Computed values

| crystal | system | functional | remark | result |
|---|---|---|---|---|
| substrate-free Hf₀.₅Zr₀.₅O₂ film 4 cation layers thick, cut parallel to the (110) plane of the tetragonal P42/nmc crystal | indices based on a 3.6 × 3.6 × 5.2 Å unit cell, layered Hf/Zr ordering, 2 adsorbed H₂O per face, 26 Å² surface cell | PBEsol on r²SCAN+rVV10 geometries | the same calculation in r2SCAN+rVV10 missed its lab check; the bare film was held to its symmetry | ΔE_ads per H₂O vs. the bare slab (exothermic if negative) -1.943 eV |
| Pca2_1 ZrO₂ (001) slab in vacuum (12 cation layers) | P ∥ c, F⁻(ads) on the P+ face and substitutional F_O on the P− face, 1 of each per 27 Å² cell | one-shot HSE06 on r²SCAN+rVV10 orbitals and geometries | not checked against measurements; rough, as the bare film leaves this phase | surface charge-pair formation energy E_f with respect to the clean film (per pair, HF in, H₂O out, favorable if negative) -1.595 eV |
| a free-standing (011) film of 8 cation layers cut from polar orthorhombic (Pca21) HfO2 | polar axis c, with 1 × (O replaced by 2 F) on each face per 37 Å² cell | LDA on r²SCAN+rVV10 geometries | not checked against measurements; includes the effect of the field from its faces' net charge; it may have no barrier to the lower form; rough, as the bare film leaves this phase; only metastable | reaction energy relative to the bare film per O replaced by 2 F, consuming HF and releasing H₂O (negative if favorable) -2.160 eV |